Simulation summary

A neutral Ru vacancy (14-fold site) in Ru3CuAl4 in Pmmm (32-atom cell, from the pure elements) was studied in LDA (remark: doubtful: it includes the strain energy of another functional's geometry), where its E_form equals 2.00 eV.

A (010)-oriented surface of Al2BAs3 in Imm2 (11.4 Å film) was studied in LAK, where its electron affinity equals 3.88 eV.

Within PBEsol, a (10-10)-oriented surface of calcium rhodium indium germanide Ca3RhIn3Ge2 in P-62m (6.3 Å film) is found to have an E_surf of 1.02 J m⁻².

Within PBEsol, a (11-20)-oriented surface of mercury zinc selenide HgZn3Se4 in P3m1 (4.1 Å film) is found to have an E_surf of 0.24 J m⁻².

Within mBEEF, CrPd2Au intermetallic in P4/mmm is found to have a density of states within about 0.4 eV of the Fermi energy of 0.850 states/eV per atom, a spin polarisation in the vicinity of the Fermi level of 53.60 % and a largest local magnetic moment (spin contribution) of 3.657 Bohr magnetons.

Within HSE06, a Nb dopant on a Th site (NbTh) in potassium barium thorium sulfide K2BaThS4 in P2/m (1 in 4) (remark: doubtful) is found to have a theoretical maximum gap around the Fermi energy of 1.891 eV.

A neutral Al vacancy (next to 2 Al, 2 Cu, 4 Pt and 2 Ti) in TiPt2CuAl2 in P2/m (36-atom cell) was studied in SOGGA, where its density of states within about 0.4 eV of the Fermi energy equals 0.522 states/eV per atom.

Within HSE06, Ca2GdYLi4Pb4 in C2/m is found to have a density of states within about 0.4 eV of the Fermi energy of 0.340 states/eV per atom, a spin polarisation in the vicinity of the Fermi level of -3.51 %, a largest local magnetic moment (spin contribution) of 7.184 Bohr magnetons and a mixing enthalpy with respect to P-3m1 CaYLi2Pb2 and P-3m1 CaGdLi2Pb2 of -0.020 meV per atom.